First-principles data

1. AgScZr2 (Pmm2, #25): DFT (r2SCAN) density of states within about 0.2 eV of the Fermi level 1.197 states/eV per atom, mean Fermi velocity 2.276 10⁵ m/s, Drude plasma energy (mean over directions) 3.530 eV, resistivity times mean free path, ρλ (mean over directions) 12.49 10⁻¹⁶ Ω m²
2. WMo3N4 (P3m1): DFT (r2SCAN) density of states within about 0.2 eV of the Fermi level 0.662 states/eV per atom
3. Nb2RuCu (Fm-3m, #225): WC density of states within about 0.2 eV of the Fermi level 1.286 states/eV per atom, mean Fermi velocity 2.489 10⁵ m/s
4. Ti3InN (Pmmm, #47), constrained to the Zr3InN lattice: SCAN density of states within about 0.2 eV of the Fermi level 0.796 states/eV per atom
5. Ta3W2 (I4/mmm), on the lattice of Ta3Nb2: hybrid DFT (HSE06) density of states within about 0.2 eV of the Fermi level 0.800 states/eV per atom
6. LaY2In3 (P4/mmm, #123): rMS-RPBEl density of states within about 0.2 eV of the Fermi level 0.527 states/eV per atom
7. BaN2 (barium diazenide) (I4/mmm, #139): vdW-DF-C09 density of states within about 0.2 eV of the Fermi level 0.569 states/eV per atom, mean Fermi velocity 5.415 10⁵ m/s, Drude plasma energy (mean over directions) 5.235 eV, Drude plasma energy (in the basal plane) 4.456 eV, Drude plasma energy (along c) 6.520 eV, resistivity times mean free path, ρλ (mean over directions) 10.60 10⁻¹⁶ Ω m²
8. HfSn2 (Cmcm, #63): DFT (LDA) density of states within about 0.2 eV of the Fermi level 0.376 states/eV per atom
9. TiTaHfRu3 (P3m1), on the lattice of TiTaNbRu3: DFT-PBEsol density of states within about 0.2 eV of the Fermi level 0.604 states/eV per atom, Drude plasma energy (mean over directions) 4.447 eV, Drude plasma energy (in the basal plane) 4.305 eV, Drude plasma energy (along c) 4.719 eV, resistivity times mean free path, ρλ (mean over directions) 12.78 10⁻¹⁶ Ω m², resistivity times mean free path, ρλ (in the basal plane) 13.33 10⁻¹⁶ Ω m²
10. LaNi2Ga (R-3m): hybrid DFT (HSE06) density of states within about 0.2 eV of the Fermi level 0.523 states/eV per atom, mean Fermi velocity 5.108 10⁵ m/s, shear modulus (Hill average) 33.59 GPa, Young's modulus (Hill average) 89.71 GPa, elastic constant C11 169.0 GPa, elastic constant C12 69.86 GPa
11. Zr2NbVN4 (Pmm2): DFT (LDA) density of states within about 0.2 eV of the Fermi level 0.567 states/eV per atom
12. Ir4NiSi2 (R-3m, #166): vdW-DF2 density of states within about 0.2 eV of the Fermi level 0.583 states/eV per atom
13. YMg3 (P63/mmc, #194), constrained to the YAl3 lattice: r2SCAN+SOC density of states within about 0.2 eV of the Fermi level 0.564 states/eV per atom
14. VSnS3Se (Pm): rVV10 density of states within about 0.2 eV of the Fermi level 0.487 states/eV per atom, spin polarisation near the Fermi level 51.97 %, largest spin moment on one atom 0.794 μB
15. RuNiCu (P4mm, #99): AM05 density of states within about 0.2 eV of the Fermi level 1.241 states/eV per atom, spin polarisation near the Fermi level -5.88 %, largest spin moment on one atom 0.325 μB
16. Cu2Sb-type MnAlGe (P4/nmm), at 15 GPa: DFT-PBEsol density of states within about 0.2 eV of the Fermi level 0.523 states/eV per atom, spin polarisation near the Fermi level -54.82 %, largest spin moment on one atom 1.698 μB [observed: MnAlGe (Cu2Sb type, P4/nmm) at ambient pressure: ordered moment 1.7 μB (for Mn, M(I) site)]